DFT results

compound & space group & case & method & shortest N-Ir distance [Å] & distance of N from the nearest ideal Ir site [Å] \\
\hline
Ir (iridium) & Fm-3m, #225 & N(i) center, lowest-energy site, N coordinated by 4 Ir & r2SCAN & 1.91 & 1.67 \\